tetragonal MnFeNi6 (#123); PBEsol; DOS within ~0.2 eV of EF 0.738 states/eV per atom; near-EF spin polarization -33.50 %; largest local spin magnetic moment μ_spin 3.149 μ_B
hexagonal WPI (#187); LDA; DOS within ~0.2 eV of EF 0.544 states/eV per atom; arithmetic mean of the Voigt and Reuss shear moduli 54.86 GPa; E_VRH 134.5 GPa; elastic stiffness coefficient c11 164.3 GPa; elastic stiffness coefficient c12 36.35 GPa; elastic stiffness coefficient c13 38.15 GPa
hexagonal MoN (molybdenum mononitride) (#194), +1.6% biaxial strain in the (0001) plane; r2SCAN; DOS within ~0.2 eV of EF 0.386 states/eV per atom
B2 GdAg; PW91; DOS within ~0.2 eV of EF 1.234 states/eV per atom; average band velocity magnitude at EF 3.201 10⁵ m/s; near-EF spin polarization -29.02 %; largest local spin magnetic moment μ_spin 6.894 μ_B
monoclinic YNbPdZn (#6); revPBE; DOS within ~0.2 eV of EF 0.995 states/eV per atom; average band velocity magnitude at EF 1.797 10⁵ m/s
PdAuAg6 (P4/mmm), -0.8% biaxial strain in the (001) plane; vdW-DF-cx; DOS within ~0.2 eV of EF 0.215 states/eV per atom
beta-divanadium nitride; r2SCAN; DOS within ~0.2 eV of EF 0.513 states/eV per atom
orthorhombic Sn2PbSi5 (#35); LDA; DOS within ~0.2 eV of EF 0.046 states/eV per atom
1T-titanium ditelluride (#164); PBEsol; DOS within ~0.2 eV of EF 0.484 states/eV per atom; average band velocity magnitude at EF 4.584 10⁵ m/s
tetragonal Co3Pt2Cu3 (#99), -3% biaxial strain in the (001) plane; PBE; DOS within ~0.2 eV of EF 0.857 states/eV per atom; near-EF spin polarization -51.13 %; largest local spin magnetic moment μ_spin 1.730 μ_B
TiHfCN (P4/mmm), -0.8% biaxial strain in the (100) plane; PBE; DOS within ~0.2 eV of EF 0.308 states/eV per atom; average band velocity magnitude at EF 6.493 10⁵ m/s; strain-induced change in total energy 2.672 meV atom⁻¹; average of the two in-plane principal stresses (tension taken as positive) -4.905 GPa
Zr2AgC (P63/mmc); revTPSS; DOS within ~0.2 eV of EF 0.851 states/eV per atom
trigonal NbAsBr (#156); PBE+D3(BJ); DOS within ~0.2 eV of EF 0.708 states/eV per atom; average band velocity magnitude at EF 3.644 10⁵ m/s
hexagonal Ni2In; optB88-vdW (remark: doubtful); DOS within ~0.2 eV of EF 0.641 states/eV per atom
trigonal HfWN2 (#164), +1% biaxial strain in the (10-10) plane, other dimensions held; PBE; DOS within ~0.2 eV of EF 0.215 states/eV per atom; average band velocity magnitude at EF 4.146 10⁵ m/s
trigonal ordered In1.5Al0.5NP (#156), on the lattice of Ga3AlN2P2; RPBE; DOS within ~0.2 eV of EF 0.075 states/eV per atom
orthorhombic Ti3Mn3InP (#38), on the lattice of Ti3Mn3InAs; LDA (remark: doubtful); DOS within ~0.2 eV of EF 0.907 states/eV per atom; near-EF spin polarization -17.37 %; largest local spin magnetic moment μ_spin 2.219 μ_B
tetragonal ordered GaTe0.5S0.5 (#123); SCAN; DOS within ~0.2 eV of EF 0.305 states/eV per atom; average band velocity magnitude at EF 9.757 10⁵ m/s
cubic MoCo2 (#227), +1.5% uniaxial strain along [001]; LDA; DOS within ~0.2 eV of EF 1.816 states/eV per atom; largest local spin magnetic moment μ_spin 0.000 μ_B
cubic LiAg2Bi (#225), on the lattice of LiAg2Sb; LDA (remark: doubtful); DOS within ~0.2 eV of EF 0.159 states/eV per atom
tetragonal BaAl2SnO6 (#123); r2SCAN+rVV10 (remark: doubtful); DOS within ~0.2 eV of EF 0.097 states/eV per atom
fluorite-type cobalt disilicide (#225), at 6 GPa; PBEsol; DOS within ~0.2 eV of EF 0.331 states/eV per atom; average band velocity magnitude at EF 7.620 10⁵ m/s
rhombohedral Nb3V3As2 (#155); PBE (remark: doubtful); DOS within ~0.2 eV of EF 0.565 states/eV per atom
tetragonal RuO2 (ruthenium dioxide) (#136), at 3 GPa; PBEsol; DOS within ~0.2 eV of EF 0.551 states/eV per atom
trigonal Ga2B2N3P (#156), on the lattice of Al2B2N3P; r2SCAN+D3(BJ); DOS within ~0.2 eV of EF 0.192 states/eV per atom
tetragonal La2BiAlO6 (#123); PBEsol; DOS within ~0.2 eV of EF 0.206 states/eV per atom
tetragonal NaZnSb (sodium zinc antimonide) (#129); RPBE; DOS within ~0.2 eV of EF 0.084 states/eV per atom
tetragonal zirconium trialuminide; optB86b-vdW; DOS within ~0.2 eV of EF 0.269 states/eV per atom
L12 Pt3Ga; revTPSS; DOS within ~0.2 eV of EF 0.628 states/eV per atom; average band velocity magnitude at EF 3.568 10⁵ m/s
tetragonal HfAgGa2 (#123), -3% biaxial strain in the (001) plane; revTPSS; DOS within ~0.2 eV of EF 0.322 states/eV per atom; average band velocity magnitude at EF 7.147 10⁵ m/s
tetragonal Pb2FeNbO6 (#123); SCAN; DOS within ~0.2 eV of EF 0.117 states/eV per atom; near-EF spin polarization -62.06 %; largest local spin magnetic moment μ_spin 4.083 μ_B; vs lab value: PbFe0.5Nb0.5O3 (alloy, rhombohedral perovskite, R3): ordered moment = 2.55 μB (polycrystal, for Fe, 4.2 K, neutron diffraction)
AgCuNiSn (F-43m), +1.5% biaxial strain in the (001) plane; r2SCAN+rVV10; DOS within ~0.2 eV of EF 0.393 states/eV per atom; average band velocity magnitude at EF 8.535 10⁵ m/s